Calculated properties

We ran r2SCAN+rVV10 on hydroxylated monoclinic HfO2 (-111) slab, 2.3 terminal OH and 2.3 bridging OH per nm², 4.6 OH per nm² replaced by Br (1.31 nm² cell) and found that its VBM of the upper half of the slab vs. vacuum is -7.14 eV and its CBM of the slab's upper half vs. vacuum is -3.24 eV.